DFT results

Al(CH2CHCH2)I2 adsorbed on Al/Ir-terminated IrAl(110) / r2SCAN+rVV10//rev-vdW-DF2 (remark: the same calculation in rev-vdW-DF2 missed its lab check on binding energies) / harmonic free energy of adsorption at 10 Pa and 200 °C -2.63 eV / harmonic free energy of adsorption at 10 Pa and 300 °C -2.31 eV / harmonic free energy of adsorption at 10 Pa and 400 °C -2.00 eV
cyclo[CCH<sub>2</sub>CH<sub>2</sub>CHCHCHCH<sub>2</sub>CH](ads) + O(ads) → cyclo[CCCH<sub>2</sub>CH<sub>2</sub>CHCHCHCH<sub>2</sub>](ads) + OH(ads) on Rh(211) / optB88-vdW//rev-vdW-DF2 (remark: not checked against measurements) / ΔE<sub>r</sub> (each adsorbed species calculated separately) -0.64 eV